DFT results

Q: What does HSE06 ΔSCF on r2SCAN geometries give for a Zn atom (neighbours O at 1.87, 1.91, 1.98 and 2.04 Å; nearest metal Zn at 2.83 Å) in amorphous InGaZnO4 (defect-free, quenched sample 7) (remark: not checked against measurements; a learned potential made the glass)?
A: The ΔBE(Zn 2p) relative to the Zn mean in the defect-free film is -0.26 eV.